First-principles data

Formula & Space group & System & Method & Result \\
\hline
CuCd2InS4 & I-42m & - & an optimally tuned hybrid (PBE-based, with a spin-orbit correction) & calculated energy difference ΔEg between the smallest direct and fundamental band gaps using the optimally tuned (OT) hybrid 0.00 eV \\
As3Te2Se & P-3m1 & (0001) surface & r²SCAN+D4 & γ_surf 0.1 J m-2 \\
La3BiO7 & #63 & - & the study of doping limits (r²SCAN, against HSE06's band edges) & n-type pinning energy below the CBM 0.53 eV; p-type doping limit above the VBM 1.09 eV \\
Hg3BeSe4 & #121 & - & r²SCAN+rVV10 & volumetric mass density 7.58 g/cm3; decomposition energy ΔEd (compound minus competing phases) 38 meV/atom; cohesive energy 2.49 eV per atom \\
PdGeS3 & #12 & germanium-site bismuth & the study of a defect (r²SCAN+rVV10, against HSE06's band edges) & ΔEf of the defect at midgap under optimal growth conditions for its formation 1.73 eV \\
Nb2C & #164 & dilute Ge solute & r2SCAN & solution energy of Ge 2.29 eV; enthalpy of dissolution per Ge atom at saturation 3.65 eV; change in crystal volume on incorporating a single germanium impurity 12.0 Å³ \\
pyrite-type MgTe2 & - & - & HSE06 & calculated energy band gap 1.9 eV \\
Co7Pt & #225 & dilute Mo solute & r2SCAN & solution energy of Mo 0.90 eV; enthalpy of dissolution per Mo atom at saturation 1.13 eV; change in crystal volume on incorporating a single molybdenum impurity 3.5 Å³ \\
KNH2 & P21/m & - & HSE06 & calculated smallest direct gap 3.56 eV \\
Ru3Al2Ge & #65 & - & RPA on RPBE's orbitals, for r²SCAN's lowest face & surface energy γ (RPA) 2.32 J m-2 \\
Zr3TiO & Pm-3m & - & r2SCAN & bulk modulus K 138 GPa \\
skutterudite IrSb3 & - & - & HSE06 & calculated smallest direct gap 0.73 eV; calculated Eg (with SOC) 0.74 eV \\